Crystal	System	Functional	Remark	Quadrupole coupling C_Q of ⁶⁷Zn [MHz]
low-density amorphous InGaZnO$_{4}$ (5.24 g/cm³)	Zn atom (bonded to 4 O; 3.39 Å from the defect) at an O vacancy (charge 0; the missing O was bonded to 1 In, 1 Ga and 1 Zn; nearest metals In at 1.4 Å, Ga at 1.4 Å, Zn at 2.6 Å, Zn at 3.4 Å and Zn at 3.5 Å)	LAK on r2SCAN geometries	such values missed their lab check; a learned potential made the glass; the sign means little, as η is near 1	-23.4